Computed values

r2SCAN gives Bi2 Hf1 O6 Sr1 in #146 (at 4 GPa) a cell volume per atom of 15.0 Å^3/atom.

PET-OMat-S (machine-learned potential) gives Al2 Au1 Mg4 Pt3 in #5 a cell volume per atom of 18.1 Å^3/atom.

SevenNet-0 (machine-learned potential) predicts that Hf2 Pd1 Si2 in #71 has a cell volume per atom of 16.7 Å^3/atom.

SCAN predicts that Al2 Cu1 V1 in #123 has a cell volume per atom of 13.4 Å^3/atom.